Simulation summary

Calculations on the band of the N-C stretch of CH2 bonded to C and N (mixed with the N-C stretch of CH3 bonded to N; 3 modes per cell) at the reacting site after the step Si-H* + Hf(NEtMe)4 → Si-Hf(NEtMe)3* + HNEtMe on Si(111) slab with a single H atom adsorbed on every top-layer atom (cell area 1.2 nm²) with DFT (PBEsol) (remark: not checked against measurements; the product may have lower forms) yield an IR band intensity per simulation cell (electric field along the surface normal) of 3.6 km/mol. Calculations on the band of the Hf-O stretch of OH bonded to Hf (mixed with the bend of OH bonded to Hf; one mode per cell) at the reacting site before the step O-HfCl(OH)2* + H2O → O-Hf(OH)3* + HCl (earlier: HfCl4 binds at O-H and loses Cl as HCl, then H2O replaces the grafted group's Cl with OH, releasing HCl (twice)) on α-cristobalite SiO2(101) with 4.9 single silanols per nm² (1.6 nm² cell) with DFT (PBEsol) (remark: not checked against measurements; rough, from few k-points) yield an IR band intensity per simulation cell (sum over both field directions parallel to the surface) of 56 km/mol. Calculations on the band of the skeletal bend at C bonded to two C, Mo and N (mixed with the symmetric Mo-N stretch of NH bonded to C and two Mo; the 3rd highest in wavenumber of 3 such; one mode per cell) at the reacting site after the step aniline → NHPh* + H* (aniline dissociates at a bond to H) on bare molybdenum (110) substrate (cell area 1.1 nm²) with DFT (PBEsol) (remark: not checked against measurements; the product may have lower forms) yield an IR band intensity per simulation cell (electric field along the surface normal) of 0.5 km/mol. With DFT (PBEsol), we obtain for the band of the symmetric N-H stretch of NH2 bonded to Si (one mode per cell) at the reacting site after the step N-H* + Hf(NMe2)4 → N-Hf(NMe2)3* + HNMe2 on β-Si3N4(0001) covered with NH2 (6.0 nm⁻²) and NH (6.0 nm⁻²) (cell area 1.5 nm²) (remark: not checked against measurements; the product may have lower forms; rough, from few k-points) an IR band intensity per simulation cell (sum over both field directions parallel to the surface) of 14 km/mol. Calculations on the band of the symmetric N-H stretch of NH2 bonded to Hf (2 modes per cell) at the reacting site after the step N-H* + N-Hf(NH2)3* → (N)2Hf(NH2)2* + NH3 (earlier: HfCl4 binds at N-H and loses Cl as HCl, then NH3 replaces the grafted group's Cl with NH2, releasing HCl (three times)) on AlN(10-10) fully covered with Al–NH2 and N–H groups (one adsorbate per top-layer Al or N) (cell area 0.9 nm²) with r²SCAN+rVV10 (remark: not checked against measurements; the product may have lower forms) yield an IR band intensity per simulation cell (electric field along the surface normal) of 0.0 km/mol. With rev-vdW-DF2, we obtain for the band of the skeletal bend at Si bonded to two C, N and O (mixed with the skeletal bend at Hf bonded to N and six O; the lower in wavenumber of 2 such; one mode per cell) at the reacting site after the step SiMe2(NMe2)2 → SiMe2(NMe2)* + NMe2* on bare (-111) surface of monoclinic HfO2 (cell area 1.3 nm²) (remark: not checked against measurements; the product may have lower forms; less sure, as it couples to atoms that were held) an IR band intensity per simulation cell (electric field along the surface normal) of 0.1 km/mol. With DFT (PBEsol), we obtain for the band of the antisymmetric Zn-O stretch of O bonded to two Zn and Zr (one mode per cell) at the reacting site before the step O-ZrCl3* + H2O → O-ZrCl2(OH)* + HCl (earlier: ZrCl4 binds at O-H and loses Cl as HCl) on OH-terminated amorphous InGaZnO4 (6.9 OH nm⁻²) (cell area 1.2 nm²) (remark: not checked against measurements; one small patch, and a learned potential made the glass; other bonds also changed, which the equation doesn't show; less sure, as it couples to atoms that were held) an IR band intensity per simulation cell (electric field along the surface normal) of 0.6 km/mol. With DFT (PBEsol), we obtain for the band of the bend of OH bonded to two Al (the highest in wavenumber of 3 such; one mode per cell) at the reacting site after the step O-H* + SiPh(OMe)3 → O-SiPh(OMe)2* + MeOH on hydroxylated α-Al2O3(0001), with 15.3 bridging OH per nm² (1.4 nm² cell) (remark: not checked against measurements; the product may have lower forms; rough, from few k-points) an IR band intensity per simulation cell (sum over both field directions parallel to the surface) of 160 km/mol. Calculations on the band of the up-and-down vibration of H bonded to three Ru (mixed with the in-plane vibration of H bonded to three Ru; one mode per cell) at the reacting site before the step Me* + H* → CH4 (earlier: CH4 dissociates at a bond to H) on bare ruthenium (0001) substrate (cell area 1.0 nm²) with r²SCAN+rVV10 (remark: not checked against measurements) yield an IR band intensity per simulation cell (electric field along the surface normal) of 0.2 km/mol.